Task: estimate the r2SCAN+rVV10 result for VRb<sub>3</sub>S<sub>3</sub> (space group P2<sub>1</sub>/c, #14).
Answer: magnetization M 0.00 μB per atom

Q: What does r2SCAN give for Ta2Mn4Al3C3 (space group C2/c)?
A: The magnetization M is 0.00 μB per atom.

Task: estimate the r2SCAN result for Pt<sub>2</sub>Pd<sub>6</sub>V (space group Fmmm, #69).
Answer: magnetization M 0.00 μB per atom

Task: estimate the r2SCAN result for FeCrZr (space group Amm2, #38).
Answer: magnetization M 0.30 μB per atom

Task: estimate the r2SCAN+U result for CoHgCuF<sub>6</sub> (space group C2/c, #15).
Answer: magnetization M 0.00 μB per atom

Q: What does r2SCAN+rVV10 give for C<sub>16</sub>H<sub>20</sub>CuN<sub>14</sub> (space group P-1, #2)?
A: The magnetization M is 0.02 μB per atom.

Q: What does r2SCAN+U give for TaCuO<sub>3</sub>F (space group P-1, #2)?
A: The magnetization M is 0.00 μB per atom.

Q: What does r2SCAN give for MgGd<sub>2</sub>Na<sub>2</sub>Si<sub>4</sub>O<sub>12</sub>F<sub>2</sub> (space group P2<sub>1</sub>/c, #14)?
A: The magnetization M is 0.00 μB per atom.

Task: estimate the r2SCAN result for PuNaCsF<sub>6</sub> (space group P-31c, #163).
Answer: magnetization M 0.44 μB per atom

Task: estimate the r2SCAN result for Li2UN2 (space group P-3m1).
Answer: magnetization M 0.00 μB per atom

Q: What does r2SCAN give for CrFe<sub>2</sub>Se<sub>4</sub> (space group Cm, #8)?
A: The magnetization M is 0.00 μB per atom.

Q: What does r2SCAN give for La2CoNi2 (space group Immm)?
A: The magnetization M is 0.00 μB per atom.